When ZnAg₂Ba₂O₂Se₂ (I4/mmm) is calculated with r2SCAN, the closest Zn–O contact distance is 2.11 Å, the closest Ba–O contact distance is 2.75 Å and the closest Ag–Se contact distance is 2.76 Å.

When SnInLa₁₄ (P4/mmm) is calculated with r2SCAN, the distance between nearest lanthanum atoms is 3.61 Å, the closest La–Sn contact distance is 3.61 Å and the closest La–In contact distance is 3.62 Å.

When FeZr₂As (P2₁/m) is calculated with r2SCAN, the closest Fe–As contact distance is 2.46 Å and the closest Zr–Fe contact distance is 2.67 Å.

When BePbKBr₅ (C2/c) is calculated with r2SCAN+rVV10, the closest Be–Br contact distance is 2.19 Å, the closest Pb–Br contact distance is 2.89 Å and the closest K–Br contact distance is 3.13 Å.